Calculated properties

Q: What does DFT-PBEsol give for the band of the antisymmetric Si-N stretch of NH bonded to two Si (one mode per cell) at the reacting site after the step N-H* + SiPh(OMe)3 → N-SiPh(OMe)2* + MeOH on (0001)-oriented β-Si3N4 with 6.0 NH2 and 6.0 NH surface species per nm² (supercell cross-section 1.5 nm²) (remark: such values missed their lab check in r2SCAN+rVV10; the product may have lower forms)?
A: The harmonic vibrational frequency is 964 cm-1.

Task: estimate the DFT-PBEsol result for the band of the rock of CH3 bonded to Si (the 3rd highest in wavenumber of 3 such; one mode per cell) at the reacting site after the step O-H* + SiMe3(NMe2) → O-SiMe3* + HNMe2 on amorphous HfO2 with 6.7 OH per nm² (1.2 nm² cell) (remark: such values missed their lab check in r2SCAN+rVV10; one small patch, and a learned potential made the glass; the product may have lower forms).
Answer: harmonic vibrational frequency 631 cm-1

Task: estimate the rev-vdW-DF2 result for the band of the up-and-down vibration of H bonded to three Rh (one mode per cell) at the reacting site before the step OMe* + H* → MeOH (earlier: MeOH dissociates at a bond to H) on pristine Rh(111) slab (supercell cross-section 1.0 nm²) (remark: such values missed their lab check in r2SCAN+rVV10).
Answer: harmonic vibrational frequency 1132 cm-1

Q: What does rev-vdW-DF2 give for the band of the rock of CH3 bonded to Si (mixed with the antisymmetric Si-C stretch of CH3 bonded to Si; the lower in wavenumber of 2 such; 2 modes per cell) at the reacting site after the step O-H* + SiMe3(NMe2) → O-SiMe3* + HNMe2 on hydroxylated m-ZrO2(-111) with 4.5 bridging OH/nm² (supercell cross-section 1.3 nm²) (remark: such values missed their lab check in r2SCAN+rVV10; the product may have lower forms)?
A: The intensity-weighted ⟨ν̃_harm⟩ is 742 cm-1.

Task: estimate the DFT-PBEsol result for the band of the C-C stretch of CH bonded to two C and Hf (the higher in wavenumber of 2 such; 2 modes per cell) at the reacting site before the step O-Hf(C5H5)(OH)2* + H2O → O-Hf(OH)3* + CpH (earlier: HfCp(NMe2)3 binds at O-H and loses NMe2 as HNMe2, then H2O replaces the grafted group's NMe2 with OH, releasing HNMe2 (twice)) on low-cristobalite SiO2(101) (single-silanol coverage: 4.9 nm⁻²) (supercell cross-section 1.6 nm²) (remark: such values missed their lab check in r2SCAN+rVV10).
Answer: intensity-weighted ⟨ν̃_harm⟩ 1371 cm-1

Q: What does rev-vdW-DF2 give for the band of the antisymmetric deformation of CH3 bonded to Si (6 modes per cell) at the reacting site after the step SiHMe3 → SiMe3* + H* on pristine Ir(111) slab (supercell cross-section 1.0 nm²) (remark: such values missed their lab check in r2SCAN+rVV10; the product may have lower forms)?
A: The intensity-weighted ⟨ν̃_harm⟩ is 1390 cm-1.

Task: estimate the rev-vdW-DF2 result for the band of the C-H stretch of CH3 bonded to three Mo (one mode per cell) at the reacting site after the step AlMe2(OiPr) → AlMe(OiPr)* + Me* on pristine Mo(110) slab (supercell cross-section 1.1 nm²) (remark: such values missed their lab check in r2SCAN+rVV10; the product may have lower forms).
Answer: harmonic vibrational frequency 2793 cm-1

Q: What does r2SCAN+rVV10 give for the band of the umbrella of CH3 bonded to Ga (mixed with the umbrella of CH3 bonded to two Zn; one mode per cell) at the reacting site after the step AlMe2* → AlMe* + Me* (earlier: AlMe3 monomer dissociates at its bond to Me) on bare amorphous-InGaZnO4 surface (supercell cross-section 1.2 nm²) (remark: such values missed their lab check in r2SCAN+rVV10; one small patch, and a learned potential made the glass; the product may have lower forms)?
A: The harmonic vibrational frequency is 1223 cm-1 and the ω_harm (D in place of H) is 951 cm-1.